Simulation summary

Cu5Zn4In (P4/mmm), uniaxial strain ε = +0.8% along [110] by LDA -> density of states within about 0.2 eV of the Fermi level 0.228 states/eV per atom
Ru5Ir2Si2Ge2 (P3m1) by PET-OMat-S (machine-learned potential) -> elastic constant C44 31.86 GPa, Poisson's ratio (Hill average) 0.408, longitudinal speed of sound in a polycrystal 4.795 km/s, transverse speed of sound in a polycrystal 1.888 km/s, elastic Debye temperature 258.7 K
ordered MgS0.5Se0.5 (I41/amd) by PET-OMat-S (machine-learned potential) -> volume 19.4 Å³/atom
Ca4AgSnN2 (Amm2), -1.2% uniaxial strain along [001] by GGA-PBEsol -> volume 20.5 Å³/atom